Simulation summary

With r2SCAN meta-GGA, we obtain for Sr2MgPd2 (space group Fdd2) a resistivity times mean free path along worst axis of 29.2 ×10⁻¹⁶ Ω m².